SrGe₂I₆ in C2/m, biaxially strained by +2% in the (001) plane, cell otherwise fixed by rev-vdW-DF2 → energy difference ΔE with respect to the unstrained lattice 3.015 meV/atom, mean biaxial stress (tension positive) 0.612 GPa
Cs2LuScS4 in R-3m by SevenNet-0 (machine-learned potential) → C44 20.95 GPa, VRH Poisson's ratio 0.270, longitudinal sound velocity v_l (polycrystalline) 4.009 km/s, transverse elastic wave velocity in the polycrystal 2.252 km/s, elastic-constant Debye temperature T_D 247.4 K
Sn₄Rh in P3₁21 by r²SCAN → cell volume per atom 23.3 Å^3/atom
Na2MgZrSeS3 in Pm by HSE → theoretical E_g 1.74 eV
RuNi5 in Amm2, +1.2% biaxial strain in the (010) plane by GGA-PBEsol → total magnetic moment per atom 0.55 μ_B/atom
C₂H₄O₂SSe in Pc, pressurized to 6 GPa by HSE06+D3(BJ) (remark: without LO-TO splitting) → highest-frequency Γ mode without LO–TO splitting 3281 cm⁻¹
Hf₂B₃C in Imm2, uniaxial [010] strain of -2% by r²SCAN → longest B bond length in the first coordination shell 1.803 Å, mean transverse normal strain 0.523 %
ScBr₂I in C2/m by r²SCAN (remark: doubtful) → directional harmonic mean hole mass ⟨1/m_h*⟩⁻¹ 0.839 m_0
tantalum diselenide (TaSe₂) in Fmm2 by rVV10 → DOS within ~0.2 eV of E_F 0.853 states/eV per atom, average electron speed at the Fermi level 2.497 10⁵ m/s
Sr₄Sb₂S in I4/mmm by vdW-DF2 (remark: without LO-TO splitting) → highest-frequency Γ mode without LO–TO splitting 320 cm⁻¹
NaLiV2Se3S in C2/m, -1.5% biaxial strain in the (001) plane by HSE → cell volume per atom 16.6 Å^3/atom
Pt₂Sc₃Mg in P4/mmm by r²SCAN → incompressibility 92 GPa